DFT results

Formula, Case, Functional, Remark, Quadrupole coupling C_Q of ¹⁷O [MHz], Field-gradient asymmetry η
a-InGaZnO₄ (cooling rate 3 K/ps), "O atom (bonded to 2 In and 1 Ga at 1.80 to 2.31 Å), defect-free, quenched sample 1", DFT (r2SCAN), such values missed their lab check; a learned potential made the glass, 3.61, 0.44